{"compound": "3-atom Zn cluster on TiN(111) terminated by a complete NH layer at the positions of the next N layer", "system": "most stable of the structures adsorbed flat", "method": "r2SCAN+rVV10", "remark": "an idealized termination", "minimum Zn–Zn distance within the cluster [Å]": 2.68, "shortest adsorbate–H(surface) distance [Å]": 2.57, "cluster charge by Bader (QTAIM) partitioning [e]": 0.05, "net spin magnetization of the cluster by Hirshfeld partitioning [Bohr magnetons]": 0.0, "cluster–support adhesion energy, E_adh (gas-phase cluster fixed in the adsorbed geometry as reference, positive for binding) [eV]": 0.74}
{"compound": "zinc cluster containing 3 atoms, supported on cobalt(0001)", "system": "most stable of the structures adsorbed flat", "method": "RPBE", "minimum Zn–Zn distance within the cluster [Å]": 2.65, "shortest adsorbate–Co(surface) distance [Å]": 2.47, "cluster charge by Bader (QTAIM) partitioning [e]": 0.34, "net spin magnetization of the cluster by Hirshfeld partitioning [Bohr magnetons]": 0.0, "cluster–support adhesion energy, E_adh (gas-phase cluster fixed in the adsorbed geometry as reference, positive for binding) [eV]": 3.11}
{"compound": "zinc cluster (n = 5) on a bare TaC(100) substrate", "system": "most stable of the structures adsorbed flat", "method": "r2SCAN+rVV10", "minimum Zn–Zn distance within the cluster [Å]": 2.50, "shortest adsorbate–C(surface) distance [Å]": 2.08, "cluster charge by Bader (QTAIM) partitioning [e]": 0.34, "net spin magnetization of the cluster by Hirshfeld partitioning [Bohr magnetons]": 0.0, "cluster–support adhesion energy, E_adh (gas-phase cluster fixed in the adsorbed geometry as reference, positive for binding) [eV]": 6.00}
{"compound": "6-atom Zn cluster on Ru(0001) covered by a full monolayer of H in fcc hollow sites", "system": "lowest-energy non-flat-lying structure", "method": "r2SCAN+rVV10", "minimum Zn–Zn distance within the cluster [Å]": 2.40, "shortest adsorbate–H(surface) distance [Å]": 1.94, "cluster charge by Bader (QTAIM) partitioning [e]": 1.64, "net spin magnetization of the cluster by Hirshfeld partitioning [Bohr magnetons]": 0.0, "cluster–support adhesion energy, E_adh (gas-phase cluster fixed in the adsorbed geometry as reference, positive for binding) [eV]": 5.86}